| formula | symmetry | functional | theoretical electronic band gap [eV] |
|---|---|---|---|
| TlIn₃S₃ | Pnnm, #58 | r²SCAN | 1.17 |
| LiCaCuSn2Te4 | R3m | HSE | 1.20 |